Computed values

HSE06-D3(BJ)//r²SCAN+rVV10 run on dimer-reconstructed Si(100)-(2×1) surface with each dimer atom capped by one F, etch step (*Ge)2SiF2 + HF(g) → (*Ge)SiF3 + *GeH (HF breaking the Si-Ge back bond; once the site has reacted with 1 F2; Ge in place of two of the site's Si neighbours), surface unit cell of 1.18 nm² (remark: r2SCAN+rVV10 missed its lab check on barriers) finished: intrinsic activation energy (relative to the adsorbed reactant) = 1.45 eV, transition state energy with respect to the separated reactants = 1.20 eV, reverse activation energy = 2.11 eV, overall energy barrier (largest energy rise from any state to any later state) = 1.45 eV
HSE06-D3(BJ)//r²SCAN+rVV10 run on Cl-terminated Ge(111) (one Cl per surface Ge atom), etch step (*Ge)3GeCl + HF(g) → (*Ge)3GeF + HCl(g) (HF replacing Cl), 1.25 nm² supercell (remark: r2SCAN+rVV10 missed its lab check on barriers) finished: energy barrier from the adsorbed reactants to the transition state = 1.33 eV, TS energy relative to isolated reactants = 1.20 eV, reverse barrier from the adsorbed products = 0.95 eV
RPBE//r²SCAN+rVV10 run on hydroxylated α-cristobalite SiO2(101) with 4.9 single silanols per nm², reaction O-Hf(NEtMe)3* + glycol → O-Hf(NEtMe)2(OCH2CH2OH)* + HNEtMe (co-reactant's ligand exchange; following O-H* + Hf(NEtMe)4 → O-Hf(NEtMe)3* + HNEtMe; the grafted Hf is bonded to one O and one OH of the surface), surface cell area 1.63 nm² (remark: r2SCAN+rVV10 missed its lab check on barriers) finished: activation barrier from the adsorbed state = 0.41 eV, E_TS relative to separated reactants = 0.45 eV, reverse barrier from the adsorbed products = 1.53 eV, E_a,overall incl. desorption (largest energy increase from any state to a later one) = 0.45 eV
rev-vdW-DF2//r²SCAN+rVV10 run on Co(0001) (clean surface), reaction BuPO3H2 → C4H10O3P* + H* (by C-H scission; BuPO3H2 = butylphosphonic acid), 1.47 nm² surface unit cell (remark: r2SCAN+rVV10 missed its lab check on barriers) finished: E_a from the adsorbed state = 0.90 eV, E_TS relative to the separated reactants = -0.35 eV
RPBE//r²SCAN+rVV10 run on bare Ru(0001), reaction C4H10N* + H2O → BuNH2 + OH* at a full inhibitor layer of butylamine (bound by BuNH2 → C4H10N* + ½ H2; 2.5 per nm²), 1.57 nm² cell (remark: r2SCAN+rVV10 missed its lab check on layers' densities and losses; a higher saddle may lie on the way) finished: E_a from the adsorbed state = 0.90 eV, E_TS relative to the separated reactants = 0.87 eV
r²SCAN+rVV10 run on bare Cu(111), reaction CoCp2 → CoC5H5* + C5H5* (CoCp2 = bis(cyclopentadienyl)cobalt), 0.88 nm² cell (remark: this method missed its lab check on barriers; a higher saddle may lie on the way) finished: E_a from the adsorbed state = 1.48 eV, E_TS relative to the separated reactants = 0.35 eV
RPBE//r²SCAN+rVV10 run on Mo(110) (clean surface), reaction C3H9Si* + H2 → C3H10Si + H* at a full inhibitor layer of chlorotrimethylsilane (bound by SiMe3Cl → SiC3H9* + Cl*; 2.0 per nm²), 1.54 nm² surface unit cell (remark: r2SCAN+rVV10 missed its lab check on layers' densities and losses; a barrierless path may exist; the products lie above the transition state; the saddle covers only an earlier part of the step) finished: E_a from the adsorbed state = 0.29 eV, E_TS relative to the separated reactants = 0.40 eV
HSE06-D3(BJ)//r²SCAN+rVV10 run on fluorine-functionalized amorphous Al2O3 at a coverage of 7.2 F/nm², reaction MoF6 → MoF5* + F*, 1.11 nm² surface unit cell (remark: r2SCAN+rVV10 missed its lab check on barriers; a lower, reacted state exists; includes a rearrangement of the surface; one patch of a glass that a learned potential made; the slab has a lower form) finished: E_a from the adsorbed state = 0.11 eV
RPBE//r²SCAN+rVV10 run on bare Si0.5Ge0.5(001)-2×1 surface, epitaxially strained to silicon (−2.0%), reaction AsH3(g) → AsH2* + H* (dissociative adsorption) at the two atoms of one dimer (bare Si and bare Si), surface cell area 2.36 nm² (remark: r2SCAN+rVV10 missed its lab check on barriers; one random arrangement of the alloy) finished: activation barrier from the adsorbed state = 0.69 eV, E_TS relative to separated reactants = 0.25 eV, reverse activation energy = 1.98 eV
rev-vdW-DF2//r²SCAN+rVV10 run on amorphous HfO2 film surface with an areal OH density of 6.7/nm², reaction O-H* + TiCl4 → O-TiCl3* + HCl, 1.19 nm² surface unit cell (remark: r2SCAN+rVV10 missed its lab check on barriers; includes a surface proton's move; one patch of a glass that a learned potential made; the adsorbed molecule has a nearly broken bond) finished: E_a from the adsorbed state = 0.75 eV
rev-vdW-DF2//r²SCAN+rVV10 run on hydroxylated monoclinic ZrO2(-111) surface with a bridging OH density of 4.5 nm⁻², reaction O-H* + GaMe3 → O-GaMe2* + CH4 (first ligand exchange), surface cell area 1.33 nm² (remark: r2SCAN+rVV10 missed its lab check on barriers) finished: activation barrier from the adsorbed state = 0.92 eV, E_TS relative to separated reactants = -0.13 eV, reverse barrier from the adsorbed products = 0.95 eV
HSE06-D3(BJ)//r²SCAN+rVV10 run on (0001) surface of β-Si3N4 with 6.0 OH and 6.0 NH groups per square nanometre, reaction aniline → NHPh* + H* (by N-H scission, opening one of the surface's Si-N bonds), 1.50 nm² surface unit cell (remark: r2SCAN+rVV10 missed its lab check on barriers; the slab has a lower form) finished: E_a from the adsorbed state = 2.79 eV, E_TS relative to the separated reactants = 1.96 eV
rev-vdW-DF2//r²SCAN+rVV10 run on OH-terminated a-MoO3 (4.1 OH/nm²) as a model for molybdenum native oxide, reaction MoOF4 → MoOF3* + F*, 1.46 nm² surface unit cell (remark: r2SCAN+rVV10 missed its lab check on barriers; from a constrained structure, not a true saddle; one patch of a glass that a learned potential made) finished: E_a from the adsorbed state = 1.07 eV, E_TS relative to the separated reactants = 0.23 eV
HSE06-D3(BJ)//r²SCAN+rVV10 run on Ge(001)-(2×1):Cl surface, apart from the reacting sites, reaction H* + H* → H2(g) (recombinative desorption) at the two atoms of one dimer (Ge-H and Sn-H), surface cell area 2.56 nm² (remark: r2SCAN+rVV10 missed its lab check on barriers; the surface rearranged as it relaxed) finished: E_a = 1.78 eV, reverse barrier from the adsorbed products = 0.99 eV
RPBE//r²SCAN+rVV10 run on otherwise H-terminated 4H-SiC(0001), reaction B(CH3)3(g) → B(CH3)2* + CH3* (dissociative adsorption) at two neighbouring top atoms (bare Si and bare Si), surface cell area 0.98 nm² (remark: r2SCAN+rVV10 missed its lab check on barriers; a spin crossing wasn't calculated) finished: activation barrier from the adsorbed state = 0.15 eV, reverse activation energy = 1.85 eV, overall activation energy, largest rise from any state to a later one = 0.45 eV
HSE06-D3(BJ)//r²SCAN+rVV10 run on 2×2 Ga adatom structure of clean GaN(0001), reaction GaCl3(g) → GaCl2* + Cl* (dissociative adsorption; GaCl2 goes to the Ga adatom and Cl to the Ga rest atom) at an adatom and the nearest rest atom (bare Ga and bare Ga), surface cell area 1.05 nm² (remark: r2SCAN+rVV10 missed its lab check on barriers; the saddle may be that of another motion) finished: activation barrier from the adsorbed state = 0.54 eV, E_TS relative to separated reactants = -2.92 eV, reverse activation energy = 0.96 eV